Calculated properties

A Hf atom (in Cl2H3HfN2; bonded to 2 N and 2 Cl, and to 2 O of the surface) of the adsorbed product of the step O-HfCl3* + N2H4 → O-HfCl2(NHNH2)* + HCl (earlier: HfCl4 binds at O-H and loses Cl as HCl) on α-cristobalite SiO₂ (101) with silanol number αOH = 4.9 nm⁻² (single silanols) (at a coverage of 0.61/nm²) was studied in r2SCAN+rVV10 (remark: the product may have lower forms), where its min. Hf-N bond distance equals 2.07 Å, its max. Hf-N bond distance equals 2.28 Å, its min. Hf-Cl bond distance equals 2.35 Å, its max. Hf-Cl bond distance equals 2.42 Å, its length of the shortest bond from hafnium to surface oxygen equals 1.95 Å and its largest Hf(adsorbate)–O(surface) bond distance equals 2.39 Å.